Calculated properties

Calculations on the band of the O-H stretch of hydrogen-bonded OH bonded to Si (the lower in wavenumber of 2 such; one mode per cell) at the reacting site after the step Ru(chd)(CO)3 → Ru(chd)(CO)2* + CO (chd = 1,3-cyclohexadiene) on low-cristobalite SiO2(101) (single-silanol coverage: 4.9 nm⁻²) (1.6 nm² cell) with DFT-PBEsol (remark: the product may have lower forms) yield an average length of the stretching bonds of 0.984 Å.